{"compound": "AgHg3Nb6", "space_group": "Amm2, no. 38", "method": "r²SCAN", "calculated band gap [eV]": 0.0}
{"compound": "C7H8Se", "space_group": "P21", "method": "HSE12", "calculated band gap [eV]": 4.6}
{"compound": "AsGeMgSb", "space_group": "C2, no. 5", "method": "HSE", "calculated band gap [eV]": 1.0}
{"compound": "CSi6Sn3", "space_group": "Imm2, no. 44", "system": "+0.5% (001) biaxial strain", "method": "WC", "calculated band gap [eV]": 0.0}
{"compound": "n-butane (C4H10)", "system": "at p = 3 GPa", "method": "SCC-DFTB+LJ (tight binding)", "calculated band gap [eV]": 12.4}
{"compound": "BrCdCl2Rb", "space_group": "P4/mmm, no. 123", "system": "uniaxial [001] strain of -1%", "method": "r2SCAN0", "calculated band gap [eV]": 3.8}
{"compound": "Al2Nb", "space_group": "P6_422, no. 181", "system": "with the lattice vectors of WAl2", "method": "HSE", "calculated band gap [eV]": 0.0}
{"compound": "S6TiVZr", "space_group": "Cm, no. 8", "system": "with the lattice vectors of ZrTiVSe6", "method": "HSE06+D3(BJ)", "calculated band gap [eV]": 0.7}
{"compound": "Ir2LaZn2", "space_group": "I4/mmm, no. 139", "method": "SOGGA", "calculated band gap [eV]": 0.0}
{"compound": "Cl6KNaPu", "space_group": "Cm, no. 8", "method": "r²SCAN", "calculated band gap [eV]": 0.9}
{"compound": "Hf2Zr4MnSn2", "space_group": "Amm2", "method": "HSE", "calculated band gap [eV]": 0.0}
{"compound": "AsBePSn", "space_group": "I2_12_12_1, no. 24", "method": "HSE", "calculated band gap [eV]": 1.3}
{"compound": "TiSnS2Se2", "space_group": "Cm", "system": "-0.8% uniaxial strain along [010]", "method": "rVV10", "calculated band gap [eV]": 0.0}
{"compound": "B6ScV2", "space_group": "P6/mmm, no. 191", "system": "ordered P6/mmm structure with 42% unlike-atom pairs", "method": "HSEsol", "calculated band gap [eV]": 0.0}
{"compound": "C16H14IN3S2", "space_group": "P1, no. 1", "system": "at p = 6 GPa", "method": "HSE06+D3(BJ)", "calculated band gap [eV]": 3.2}
{"compound": "CF5NS2", "space_group": "P-1, no. 2", "system": "+2% biaxial strain in (100), no Poisson relaxation", "method": "HSE06+D3", "calculated band gap [eV]": 4.8}